Computed values

According to PET-MAD, by classical dynamics, NaGa2F7 (space group Imma) (element: Na, temperature: 600, vacancies: 2) (remark: an upper limit) has a log10 of Na's tracer diffusion coefficient (or its upper limit) at 600 K with 2% of its sites empty, in dynamics under a universal potential of -6.74 cm²/s and a log10 of Na's ionic conductivity (or its upper limit) at 600 K with 2% of its sites empty, in dynamics under a universal potential of -2.40 S/cm.